YWN2 (#2) | r2SCAN meta-GGA | volumetric mass density 10.57 g/cc | cohesive energy 6.47 eV per atom
fluorite-type uranium dinitride | r²SCAN+rVV10 | bulk modulus B_0 276 GPa
Li2MgTiO4 (#121) | HSE06 hybrid DFT | enthalpy of formation -2.71 eV per atom
Cu8Ge3 (C2/m), (31-2) surface | r2SCAN meta-GGA | workfunction 4.77 eV
Ba3Sb4 (#43) | r²SCAN+rVV10 | volume 39.6 Å3/atom
ThTa2O7 (#12) | r2SCAN meta-GGA | volumetric mass density 9.37 g/cc | E_hull (compound itself excluded from the hull) -18 meV atom⁻¹ | cohesive energy 7.61 eV per atom
La3Mo14O30 (P-1) | r2SCAN meta-GGA | volume 11.2 Å3/atom
TlCa2Cl5 (P21/c) | HSE06 hybrid DFT | theoretical band-gap energy 5.02 eV
CaAlO(BO3) (Ccc2), (010) surface | r²SCAN+rVV10 | χ (semilocal DFT) 1.25 eV | ionization potential (semilocal DFT) 6.60 eV
indium orthovanadate-V | HSE06 (on a learned potential's structures, which DFT didn't relax again where its forces were small, with any size correction from that potential's own relaxations, and in HSE06's lattice) (remark: here with no correction for the supercell's size) | activation energy for oxygen migration by the vacancy mechanism along the most favourable path, calculated with HSE06 0.78 eV
Ca3PtV12O32 (#1) | HSE06 hybrid DFT (remark: the magnetic order is undecided) | largest site-resolved magnetic moment 1.46 Bohr magnetons | saturation magnetization 0.07 T
PtSi64 (#166), C_i | r2SCAN meta-GGA (remark: with the framework broken) | C–host binding energy for a single guest atom -2.16 eV
BiScS3 (#62), (001) surface, slab: large | the study of adsorption in HSE06 (starting from r²SCAN+rVV10's structures) | ΔE_ads(CO) at the HSE06 level -0.07 eV
chalcopyrite silver aluminum ditelluride | DD-r²SCANH with spin-orbit coupling | theoretical band-gap energy 2.24 eV; vs experiment: band gap 2.27 eV (chalcopyrite, direct)
PrNi5Sn (#194), (10-12) surface | r2SCAN meta-GGA | surface energy 1.65 J/m^2
o-trizirconium tetranitride, Mg_i | the study of a defect (r²SCAN, against HSE06's band edges) | E_form (mid-gap Fermi level, growth conditions favoring the defect) 2.26 eV | interstitial formation energy at mid-gap (elemental reference) 0.40 eV